{"formula": "LiInW2O8", "sg": "C2/c", "case": "point defect P_O (site 4 of 4), 1 in 32", "xc": "vdW-DF-C09", "net spin moment of the cell [μB]": 1, "largest spin moment on one atom [μB]": 0.565}